DFT results

Formula, Space group, Case, Theory, Remark, Result
GdFe4B, P6/mmm, "(10-11)-oriented surface, top layer a half layer of Gd, then Fe", r²SCAN, -, outer atoms move out from slab middle (Gd) -0.01 Å
NaCrF6, Pnma, "(001)-oriented surface, top layer F, then 2 F and Cr", r²SCAN+U, -, moment within spheres of topmost atoms (Cr) 0.84 μB
Hf2NiP, P21/m, "(10-1)-oriented surface, top layer 2 Hf, then NiP", r²SCAN, -, surface energy 1.9 J/m2
PrMn2Si2, I4/mmm, "(103)-oriented surface, top layer Mn, then Si", r²SCAN, -, surface energy 1.2 J/m2
Sr2TiO3F2, P4/nmm, "V_Ti center, optimal growth conditions for forming the defect", r²SCAN with HSE06 band edges, -, formation energy with Fermi level at valence band top (charge +2) 3.56 eV; formation energy with Fermi level at valence band top (charge +1) 4.04 eV; formation energy with Fermi level at valence band top (charge 0) 4.70 eV; formation energy with Fermi level at valence band top (charge -1) 6.03 eV; formation energy with Fermi level at valence band top (charge -2) 7.64 eV; formation energy with Fermi level at valence band top (charge -3) 9.77 eV
Ba2GaNbO6, Fm-3m, "V_Ba center, optimal growth conditions for forming the defect", r²SCAN with HSE06 band edges, -, formation energy with Fermi level in mid gap 1.40 eV
BiAlO4, Cmmm, "(010)-oriented surface, top layer O, then BiAlO2", r²SCAN, -, tensile surface stress averaged over directions 2.4 N/m
GaP, -, "Ge migration by the vacancy mechanism, zinc-blende, on Ga's site, paired with a vacancy of Ga, charge -2", HSE, this method missed its lab check, migration barrier (in all three dimensions) 2.44 eV